Simulation summary

[EAM (force field)] Mo5W2 (I4/mmm, #139): Hill shear modulus = 131.5 GPa, modulus of elasticity (Hill average) = 343.2 GPa, single-crystal elastic constant C11 = 484.2 GPa, single-crystal elastic constant C12 = 197.2 GPa, single-crystal elastic constant C13 = 197.9 GPa, single-crystal elastic constant C33 = 485.7 GPa
[MS-PBEl] Hf5In (Cmmm, #65): formation enthalpy = -0.11 eV/atom
[MACE-MPA-0 (machine-learned potential)] As2Pt4Sb2Zr3 (I-42m, #121): V/N = 22.2 Å³/atom
[LDA] BaSrPCl (R3m) (remark: doubtful: it includes the strain energy of another functional's geometry): formation enthalpy = -1.76 eV/atom